[DFT-HSE06] silicon-I, hydrogen at an interstitial site paired with antimony at a substitutional site, energetically preferred configuration in each charge state (remark: the pair may not be bound): change in formation energy at a hydrostatic volume change of -1.5% (charge +2, Fermi level at the valence band top) = 195 meV, change in formation energy at a hydrostatic volume change of +1.5% (charge +2, Fermi level at the valence band top) = -190 meV, change in formation energy at +1% strain under uniaxial stress along [110] in the most favourable orientation (charge +2, Fermi level at the valence band top) = -14 meV
[DFT-HSE06] cubic indium oxide, selenium-on-oxygen substitution, energetically preferred configuration in each charge state (remark: not checked against measurements): change in formation energy at a hydrostatic volume change of -1.5% (charge 0) = 293 meV, change in formation energy at a hydrostatic volume change of +1.5% (charge 0) = -287 meV, change in formation energy at -2% biaxial strain in the (001) plane in the most favourable orientation (charge 0) = 298 meV, change in formation energy at +2% biaxial strain in the (001) plane in the most favourable orientation (charge 0) = -461 meV, change in formation energy at -1% strain under uniaxial stress along [110] in the most favourable orientation (charge 0) = 12 meV, change in formation energy at +1% strain under uniaxial stress along [110] in the most favourable orientation (charge 0) = -133 meV
[DFT-HSE06] monoclinic gallium oxide, osmium-on-gallium substitution, energetically preferred configuration in each charge state (remark: the supercell may bias an open shell's anisotropy; not checked against measurements): change in formation energy at a hydrostatic volume change of -1.5% (charge 0) = 75 meV, change in formation energy at a hydrostatic volume change of +1.5% (charge 0) = -72 meV, change in formation energy at -2% biaxial strain in the (001) plane (charge 0) = 168 meV, change in formation energy at +2% biaxial strain in the (001) plane (charge 0) = -182 meV, change in formation energy at -1% strain under uniaxial stress along [100] (charge 0) = 10 meV, change in formation energy at +1% strain under uniaxial stress along [100] (charge 0) = -10 meV
[DFT-PBEsol] body-centered cubic molybdenum, tungsten at a substitutional site (remark: this method missed its lab check): change in formation energy at a hydrostatic volume change of -1.5% = 11 meV, change in formation energy at a hydrostatic volume change of +1.5% = -9 meV, change in formation energy at -2% biaxial strain in the (110) plane = 21 meV, change in formation energy at +2% biaxial strain in the (110) plane = -8 meV, change in formation energy at -1% strain under uniaxial stress along [100] = 4 meV, change in formation energy at +1% strain under uniaxial stress along [100] = -3 meV
[DFT-HSE06] α-alumina in R-3c, ruthenium-on-aluminum substitution, energetically preferred configuration in each charge state (remark: not checked against measurements): change in formation energy at a hydrostatic volume change of -1.5% (charge -1, Fermi level at the valence band top) = 193 meV, change in formation energy at a hydrostatic volume change of +1.5% (charge -1, Fermi level at the valence band top) = -186 meV, change in formation energy at -2% biaxial strain in the (001) plane (charge -1, Fermi level at the valence band top) = 306 meV, change in formation energy at +2% biaxial strain in the (001) plane (charge -1, Fermi level at the valence band top) = -564 meV, change in formation energy at -1% strain under uniaxial stress along [100] in the most favourable orientation (charge -1, Fermi level at the valence band top) = 55 meV, change in formation energy at +1% strain under uniaxial stress along [100] in the most favourable orientation (charge -1, Fermi level at the valence band top) = -98 meV
[DFT-HSE06] ZB gallium arsenide, arsenic vacancy defect paired with a boron-on-gallium substitution, energetically preferred configuration in each charge state: change in formation energy at a hydrostatic volume change of -1.5% (charge +1, Fermi level at the valence band top) = -170 meV, change in formation energy at a hydrostatic volume change of +1.5% (charge +1, Fermi level at the valence band top) = 150 meV, change in formation energy at -2% biaxial strain in the (001) plane in the most favourable orientation (charge +1, Fermi level at the valence band top) = -335 meV, change in formation energy at +2% biaxial strain in the (001) plane in the most favourable orientation (charge +1, Fermi level at the valence band top) = 282 meV, change in formation energy at -1% strain under uniaxial stress along [110] in the most favourable orientation (charge +1, Fermi level at the valence band top) = -117 meV, change in formation energy at +1% strain under uniaxial stress along [110] in the most favourable orientation (charge +1, Fermi level at the valence band top) = 31 meV
[DFT-HSE06] wurtzite gallium nitride, platinum at an interstitial site, energetically preferred configuration in each charge state (remark: not checked against measurements): change in formation energy at a hydrostatic volume change of -1.5% (charge 0) = 432 meV, change in formation energy at a hydrostatic volume change of +1.5% (charge 0) = -417 meV, change in formation energy at -2% biaxial strain in the (001) plane (charge 0) = 979 meV, change in formation energy at +2% biaxial strain in the (001) plane (charge 0) = -920 meV, change in formation energy at -1% strain under uniaxial stress along [100] in the most favourable orientation (charge 0) = 102 meV, change in formation energy at +1% strain under uniaxial stress along [100] in the most favourable orientation (charge 0) = -196 meV
[DFT-HSE06] anatase titanium dioxide, chromium-on-titanium substitution, energetically preferred configuration in each charge state (remark: the supercell may bias an open shell's anisotropy; not checked against measurements): change in formation energy at a hydrostatic volume change of -1.5% (charge 0) = -42 meV, change in formation energy at a hydrostatic volume change of +1.5% (charge 0) = 37 meV, change in formation energy at -2% biaxial strain in the (001) plane (charge 0) = -3 meV, change in formation energy at +2% biaxial strain in the (001) plane (charge 0) = -14 meV, change in formation energy at -1% strain under uniaxial stress along [100] in the most favourable orientation (charge 0) = -35 meV, change in formation energy at +1% strain under uniaxial stress along [100] in the most favourable orientation (charge 0) = -35 meV
[DFT-HSE06] HfZrO4 in Pc, N on O's site, an ordered alloy, in its lowest form at each charge (remark: not checked against measurements): change in formation energy at a hydrostatic volume change of -1.5% (charge -1, Fermi level at the valence band top) = 56 meV, change in formation energy at a hydrostatic volume change of +1.5% (charge -1, Fermi level at the valence band top) = -48 meV, change in formation energy at -2% biaxial strain in the (001) plane (charge -1, Fermi level at the valence band top) = 62 meV, change in formation energy at +2% biaxial strain in the (001) plane (charge -1, Fermi level at the valence band top) = -37 meV, change in formation energy at -1% strain under uniaxial stress along [100] (charge -1, Fermi level at the valence band top) = -18 meV, change in formation energy at +1% strain under uniaxial stress along [100] (charge -1, Fermi level at the valence band top) = 19 meV
[DFT-HSE06] 4H-silicon carbide, platinum-on-silicon substitution, energetically preferred configuration in each charge state (remark: not checked against measurements): change in formation energy at a hydrostatic volume change of -1.5% (charge -1, Fermi level at the valence band top) = 170 meV, change in formation energy at a hydrostatic volume change of +1.5% (charge -1, Fermi level at the valence band top) = -165 meV, change in formation energy at -2% biaxial strain in the (001) plane (charge -1, Fermi level at the valence band top) = 299 meV, change in formation energy at +2% biaxial strain in the (001) plane (charge -1, Fermi level at the valence band top) = -476 meV, change in formation energy at -1% strain under uniaxial stress along [100] in the most favourable orientation (charge -1, Fermi level at the valence band top) = 6 meV, change in formation energy at +1% strain under uniaxial stress along [100] in the most favourable orientation (charge -1, Fermi level at the valence band top) = -115 meV
[DFT-HSE06] InGaZnO4 in P2/m, Li on Zn's site next to W on In's site, with its cations ordered, in its lowest form at each charge (remark: not checked against measurements): change in formation energy at a hydrostatic volume change of -1.5% (charge +2, Fermi level at the valence band top) = 79 meV, change in formation energy at a hydrostatic volume change of +1.5% (charge +2, Fermi level at the valence band top) = -95 meV, change in formation energy at -2% biaxial strain in the (001) plane (charge +2, Fermi level at the valence band top) = -490 meV, change in formation energy at -1% strain under uniaxial stress along [100] (charge +2, Fermi level at the valence band top) = -2 meV, change in formation energy at +1% strain under uniaxial stress along [100] (charge +2, Fermi level at the valence band top) = -14 meV
[DFT-HSE06] rock-salt magnesium oxide, magnesium vacancy defect paired with a lithium-on-magnesium substitution, energetically preferred configuration in each charge state (remark: the supercell may bias an open shell's anisotropy; not checked against measurements): change in formation energy at a hydrostatic volume change of -1.5% (charge -1, Fermi level at the valence band top) = 32 meV, change in formation energy at a hydrostatic volume change of +1.5% (charge -1, Fermi level at the valence band top) = -43 meV, change in formation energy at -2% biaxial strain in the (001) plane in the most favourable orientation (charge -1, Fermi level at the valence band top) = -59 meV, change in formation energy at -1% strain under uniaxial stress along [110] in the most favourable orientation (charge -1, Fermi level at the valence band top) = -39 meV, change in formation energy at +1% strain under uniaxial stress along [110] in the most favourable orientation (charge -1, Fermi level at the valence band top) = -84 meV
[DFT-HSE06] beta-silicon nitride, rhenium-on-silicon substitution, energetically preferred configuration in each charge state (remark: not checked against measurements): change in formation energy at a hydrostatic volume change of -1.5% (charge -1, Fermi level at the valence band top) = 201 meV, change in formation energy at a hydrostatic volume change of +1.5% (charge -1, Fermi level at the valence band top) = -201 meV, change in formation energy at -2% biaxial strain in the (001) plane (charge -1, Fermi level at the valence band top) = 276 meV, change in formation energy at +2% biaxial strain in the (001) plane (charge -1, Fermi level at the valence band top) = -323 meV, change in formation energy at -1% strain under uniaxial stress along [100] in the most favourable orientation (charge -1, Fermi level at the valence band top) = -4 meV, change in formation energy at +1% strain under uniaxial stress along [100] in the most favourable orientation (charge -1, Fermi level at the valence band top) = -128 meV
[DFT-HSE06] ferroelectric orthorhombic hafnium oxide, hydrogen at an interstitial site paired with a fluorine-on-oxygen substitution, energetically preferred configuration in each charge state (remark: the pair may not be bound; not checked against measurements): change in formation energy at a hydrostatic volume change of -1.5% (charge +2, Fermi level at the valence band top) = 59 meV, change in formation energy at a hydrostatic volume change of +1.5% (charge +2, Fermi level at the valence band top) = -72 meV, change in formation energy at -2% biaxial strain in the (001) plane (charge +2, Fermi level at the valence band top) = 140 meV, change in formation energy at +2% biaxial strain in the (001) plane (charge +2, Fermi level at the valence band top) = -139 meV, change in formation energy at -1% strain under uniaxial stress along [100] (charge +2, Fermi level at the valence band top) = 60 meV, change in formation energy at +1% strain under uniaxial stress along [100] (charge +2, Fermi level at the valence band top) = -60 meV
[DFT-PBEsol] Pt in Fm-3m, Ir on Pt's site (remark: this method missed its lab check): change in formation energy at a hydrostatic volume change of -1.5% = -27 meV, change in formation energy at a hydrostatic volume change of +1.5% = 27 meV, change in formation energy at -2% biaxial strain in the (111) plane = -8 meV, change in formation energy at +2% biaxial strain in the (111) plane = 45 meV, change in formation energy at -1% strain under uniaxial stress along [100] = -2 meV, change in formation energy at +1% strain under uniaxial stress along [100] = 4 meV
[DFT-HSE06] wurtzite aluminum nitride, hydrogen at an interstitial site paired with a zinc-on-aluminum substitution, energetically preferred configuration in each charge state (remark: not checked against measurements): change in formation energy at a hydrostatic volume change of -1.5% (charge 0) = 167 meV, change in formation energy at a hydrostatic volume change of +1.5% (charge 0) = -164 meV, change in formation energy at -2% biaxial strain in the (001) plane (charge 0) = 230 meV, change in formation energy at +2% biaxial strain in the (001) plane (charge 0) = -227 meV, change in formation energy at -1% strain under uniaxial stress along [100] in the most favourable orientation (charge 0) = 39 meV, change in formation energy at +1% strain under uniaxial stress along [100] in the most favourable orientation (charge 0) = -42 meV
[DFT-HSE06] hexagonal lanthanum oxide, native oxygen interstitial paired with a native oxygen interstitial, energetically preferred configuration in each charge state (remark: not checked against measurements): change in formation energy at a hydrostatic volume change of -1.5% (charge -2, Fermi level at the valence band top) = 266 meV, change in formation energy at a hydrostatic volume change of +1.5% (charge -2, Fermi level at the valence band top) = -267 meV, change in formation energy at -2% biaxial strain in the (001) plane (charge -2, Fermi level at the valence band top) = 437 meV, change in formation energy at +2% biaxial strain in the (001) plane (charge -2, Fermi level at the valence band top) = -648 meV, change in formation energy at -1% strain under uniaxial stress along [100] in the most favourable orientation (charge -2, Fermi level at the valence band top) = -40 meV, change in formation energy at +1% strain under uniaxial stress along [100] in the most favourable orientation (charge -2, Fermi level at the valence band top) = -92 meV
[DFT-HSE06] C in Fd-3m, N on C's site, in its lowest form at each charge: change in formation energy at a hydrostatic volume change of -1.5% (charge +1, Fermi level at the valence band top) = -14 meV, change in formation energy at a hydrostatic volume change of +1.5% (charge +1, Fermi level at the valence band top) = 14 meV, change in formation energy at -2% biaxial strain in the (001) plane in the most favourable orientation (charge +1, Fermi level at the valence band top) = 106 meV, change in formation energy at +2% biaxial strain in the (001) plane in the most favourable orientation (charge +1, Fermi level at the valence band top) = 280 meV, change in formation energy at -1% strain under uniaxial stress along [110] in the most favourable orientation (charge +1, Fermi level at the valence band top) = 43 meV, change in formation energy at +1% strain under uniaxial stress along [110] in the most favourable orientation (charge +1, Fermi level at the valence band top) = 70 meV
[DFT-HSE06] monoclinic zirconia in P2_1/c, hydrogen at an interstitial site paired with fluorine at an interstitial site, energetically preferred configuration in each charge state (remark: the pair may not be bound; not checked against measurements): change in formation energy at a hydrostatic volume change of -1.5% (charge -2, Fermi level at the valence band top) = 101 meV, change in formation energy at a hydrostatic volume change of +1.5% (charge -2, Fermi level at the valence band top) = -56 meV, change in formation energy at +2% biaxial strain in the (001) plane (charge -2, Fermi level at the valence band top) = -222 meV, change in formation energy at -1% strain under uniaxial stress along [100] (charge -2, Fermi level at the valence band top) = 63 meV, change in formation energy at +1% strain under uniaxial stress along [100] (charge -2, Fermi level at the valence band top) = -63 meV
[DFT-HSE06] zinc-blende aluminum arsenide, hydrogen at an interstitial site paired with an arsenic vacancy defect, energetically preferred configuration in each charge state (remark: not checked against measurements): change in formation energy at a hydrostatic volume change of -1.5% (charge 0) = -132 meV, change in formation energy at a hydrostatic volume change of +1.5% (charge 0) = 118 meV, change in formation energy at -2% biaxial strain in the (001) plane in the most favourable orientation (charge 0) = -544 meV, change in formation energy at +2% biaxial strain in the (001) plane in the most favourable orientation (charge 0) = 0 meV, change in formation energy at -1% strain under uniaxial stress along [110] in the most favourable orientation (charge 0) = -136 meV, change in formation energy at +1% strain under uniaxial stress along [110] in the most favourable orientation (charge 0) = -1 meV
[DFT-HSE06] cubic Y2O3 in Ia-3, Al on Y's site next to interstitial H, in its lowest form at each charge (remark: not checked against measurements): change in formation energy at a hydrostatic volume change of -1.5% (charge +1, Fermi level at the valence band top) = -112 meV, change in formation energy at a hydrostatic volume change of +1.5% (charge +1, Fermi level at the valence band top) = 94 meV, change in formation energy at -2% biaxial strain in the (001) plane in the most favourable orientation (charge +1, Fermi level at the valence band top) = -198 meV, change in formation energy at +2% biaxial strain in the (001) plane in the most favourable orientation (charge +1, Fermi level at the valence band top) = 118 meV, change in formation energy at -1% strain under uniaxial stress along [110] in the most favourable orientation (charge +1, Fermi level at the valence band top) = -68 meV, change in formation energy at +1% strain under uniaxial stress along [110] in the most favourable orientation (charge +1, Fermi level at the valence band top) = -22 meV
[RPBE] Co in Fm-3m, S on Co's site (remark: this method missed its lab check): change in formation energy at a hydrostatic volume change of -1.5% = 18 meV, change in formation energy at a hydrostatic volume change of +1.5% = -20 meV, change in formation energy at -2% biaxial strain in the (111) plane = 11 meV, change in formation energy at +2% biaxial strain in the (111) plane = -65 meV, change in formation energy at -1% strain under uniaxial stress along [100] = 0 meV, change in formation energy at +1% strain under uniaxial stress along [100] = -6 meV
[DFT-PBEsol] rock-salt TiN in Fm-3m, Cd on Ti's site (remark: not checked against measurements): change in formation energy at a hydrostatic volume change of -1.5% = 195 meV, change in formation energy at a hydrostatic volume change of +1.5% = -190 meV, change in formation energy at -2% biaxial strain in the (001) plane = 416 meV, change in formation energy at +2% biaxial strain in the (001) plane = -406 meV, change in formation energy at -1% strain under uniaxial stress along [100] = 86 meV, change in formation energy at +1% strain under uniaxial stress along [100] = -86 meV
[DFT-HSE06] alpha-quartz silica in P3_221, phosphorus-on-silicon substitution paired with a nitrogen-on-oxygen substitution, energetically preferred configuration in each charge state (remark: the supercell may bias an open shell's anisotropy; not checked against measurements): change in formation energy at a hydrostatic volume change of -1.5% (charge +1, Fermi level at the valence band top) = -30 meV, change in formation energy at a hydrostatic volume change of +1.5% (charge +1, Fermi level at the valence band top) = 35 meV, change in formation energy at -2% biaxial strain in the (001) plane (charge +1, Fermi level at the valence band top) = -83 meV, change in formation energy at +2% biaxial strain in the (001) plane (charge +1, Fermi level at the valence band top) = 109 meV, change in formation energy at -1% strain under uniaxial stress along [100] in the most favourable orientation (charge +1, Fermi level at the valence band top) = -36 meV, change in formation energy at +1% strain under uniaxial stress along [100] in the most favourable orientation (charge +1, Fermi level at the valence band top) = 18 meV
[DFT-PBEsol] B20 CoSi in P213, Mg on Co's site (remark: not checked against measurements): change in formation energy at a hydrostatic volume change of -1.5% = 191 meV, change in formation energy at a hydrostatic volume change of +1.5% = -188 meV, change in formation energy at -2% biaxial strain in the (001) plane = 326 meV, change in formation energy at +2% biaxial strain in the (001) plane = -287 meV, change in formation energy at -1% strain under uniaxial stress along [100] = 57 meV, change in formation energy at +1% strain under uniaxial stress along [100] = -53 meV
[DFT-HSE06] BN in F-43m, Si on B's site, in its lowest form at each charge (remark: not checked against measurements): change in formation energy at a hydrostatic volume change of -1.5% (charge +1, Fermi level at the valence band top) = 260 meV, change in formation energy at a hydrostatic volume change of +1.5% (charge +1, Fermi level at the valence band top) = -252 meV, change in formation energy at -2% biaxial strain in the (001) plane in the most favourable orientation (charge +1, Fermi level at the valence band top) = 648 meV, change in formation energy at +2% biaxial strain in the (001) plane in the most favourable orientation (charge +1, Fermi level at the valence band top) = -340 meV, change in formation energy at -1% strain under uniaxial stress along [110] in the most favourable orientation (charge +1, Fermi level at the valence band top) = 189 meV, change in formation energy at +1% strain under uniaxial stress along [110] in the most favourable orientation (charge +1, Fermi level at the valence band top) = -86 meV
[DFT-PBEsol] CaF2-type nickel disilicide, yttrium-on-nickel substitution (remark: not checked against measurements): change in formation energy at a hydrostatic volume change of -1.5% = 309 meV, change in formation energy at a hydrostatic volume change of +1.5% = -308 meV, change in formation energy at -2% biaxial strain in the (001) plane = 320 meV, change in formation energy at +2% biaxial strain in the (001) plane = -145 meV, change in formation energy at -1% strain under uniaxial stress along [100] = 45 meV, change in formation energy at +1% strain under uniaxial stress along [100] = -25 meV
[DFT-PBEsol] theta-tantalum nitride in P-6m2, gallium-on-tantalum substitution (remark: not checked against measurements): change in formation energy at a hydrostatic volume change of -1.5% = 5 meV, change in formation energy at a hydrostatic volume change of +1.5% = -16 meV, change in formation energy at -2% biaxial strain in the (001) plane = -118 meV, change in formation energy at +2% biaxial strain in the (001) plane = 6 meV, change in formation energy at -1% strain under uniaxial stress along [100] = -8 meV, change in formation energy at +1% strain under uniaxial stress along [100] = 16 meV
[DFT-PBEsol] α-molybdenum disilicide in I4/mmm, rhodium-on-molybdenum substitution (remark: not checked against measurements): change in formation energy at a hydrostatic volume change of -1.5% = -10 meV, change in formation energy at a hydrostatic volume change of +1.5% = 7 meV, change in formation energy at -2% biaxial strain in the (001) plane = 6 meV, change in formation energy at +2% biaxial strain in the (001) plane = -84 meV, change in formation energy at -1% strain under uniaxial stress along [100] = -9 meV, change in formation energy at +1% strain under uniaxial stress along [100] = -28 meV
[DFT-HSE06] cassiterite (tin dioxide), copper-on-tin substitution, energetically preferred configuration in each charge state (remark: the supercell may bias an open shell's anisotropy; not checked against measurements): change in formation energy at a hydrostatic volume change of -1.5% (charge +1, Fermi level at the valence band top) = -44 meV, change in formation energy at a hydrostatic volume change of +1.5% (charge +1, Fermi level at the valence band top) = 33 meV, change in formation energy at -2% biaxial strain in the (001) plane (charge +1, Fermi level at the valence band top) = -35 meV, change in formation energy at +2% biaxial strain in the (001) plane (charge +1, Fermi level at the valence band top) = -32 meV, change in formation energy at -1% strain under uniaxial stress along [100] (charge +1, Fermi level at the valence band top) = -6 meV, change in formation energy at +1% strain under uniaxial stress along [100] (charge +1, Fermi level at the valence band top) = -4 meV
[DFT-PBEsol] orthorhombic nickel monosilicide in Pnma, yttrium-on-nickel substitution (remark: not checked against measurements): change in formation energy at a hydrostatic volume change of -1.5% = 376 meV, change in formation energy at a hydrostatic volume change of +1.5% = -364 meV, change in formation energy at -2% biaxial strain in the (001) plane = 110 meV, change in formation energy at +2% biaxial strain in the (001) plane = -240 meV, change in formation energy at -1% strain under uniaxial stress along [100] = 34 meV, change in formation energy at +1% strain under uniaxial stress along [100] = -35 meV
[DFT-PBEsol] rock-salt zirconium nitride, rhenium-on-zirconium substitution (remark: not checked against measurements): change in formation energy at a hydrostatic volume change of -1.5% = -121 meV, change in formation energy at a hydrostatic volume change of +1.5% = 117 meV, change in formation energy at -2% biaxial strain in the (001) plane = -280 meV, change in formation energy at +2% biaxial strain in the (001) plane = 240 meV, change in formation energy at -1% strain under uniaxial stress along [100] = -56 meV, change in formation energy at +1% strain under uniaxial stress along [100] = 51 meV